Task: estimate the r²SCAN result for Mo2MnB2 (No. 127).
Answer: volume 11 Å³ per atom

Task: estimate the r²SCAN result for ordered MgMnGe0.5Si0.5 (No. 99).
Answer: volume 17 Å³ per atom